DFT results

- wurtzite Al0.67Sc0.33N with B on 16.7% of the cation sites, (0001) film at -3% biaxial strain, one quasi-random Al24Sc16B8N48 cell: r²SCAN+rVV10 effective coordination number of Al 4.0, mean bond length of Al 1.879 Å, effective coordination number of Sc 4.0, mean bond length of Sc 2.064 Å, effective coordination number of B 3.3, mean bond length of B 1.544 Å